{"compound": "Ag2Zr2F11", "space_group": "Cmmm", "method": "DFT-r2SCAN", "cell volume per atom [Å3/atom]": 16.1}
{"compound": "SrSn", "space_group": "Cmcm", "system": "(111) surface plane", "method": "DFT-PBE", "work function φ [eV]": 3.33}
{"compound": "LaRuIrO6", "space_group": "P312", "method": "DFT-r2SCAN", "maximum local magnetic moment [μ_B]": 1.30, "μ_0M_s [T]": 0.00}
{"compound": "CuAlSnSe4", "space_group": "I-4", "method": "HSEsol", "theoretical band-gap energy [eV]": 1.32, "measured": "CuAlSnSe4 (tetragonal): band gap 1.9 eV"}
{"compound": "Ca2FePt3", "space_group": "P63/mmc", "method": "DFT-r2SCAN", "ρ [g/cm³]": 10.92, "atomisation energy per atom [eV atom⁻¹]": 5.13, "electronic density of states at the Fermi level N(E_F) [per eV per atom]": 0.676}
{"compound": "Re2TcNi2", "space_group": "Cmcm", "method": "r2SCAN+rVV10", "remark": "the magnetic order is undecided", "maximum local magnetic moment [μ_B]": 0.22, "μ_0M_s [T]": 0.10, "spin polarization ratio at the Fermi energy (absolute value) [%]": 13, "ferromagnetic stabilization energy relative to the lowest competing magnetic order [meV per magnetic atom]": 2.7}
{"compound": "BaAuGa3", "space_group": "I4mm", "method": "DFT-r2SCAN", "cell volume per atom [Å3/atom]": 22.6}
{"compound": "CaMgGe", "space_group": "Pnma", "method": "DFT-HSE06", "theoretical band-gap energy [eV]": 0.30}